Computed values

the LuBiO4(110) surface (space group C2/c) (O termination above Bi) was studied in DFT (r2SCAN), where its E_surf equals 1.18 J/m2.